DFT results

GGA-PBEsol run on NiPt3Mo2 [P-6m2] finished: D_calc = 16.11 g cm⁻³, average nearest-neighbor distance = 2.672 angstrom, lattice parameter a = 2.763 angstrom, c-axis length = 13.03 angstrom, ⟨d_NN⟩ (Pt site, 12-fold coordination) = 2.729 angstrom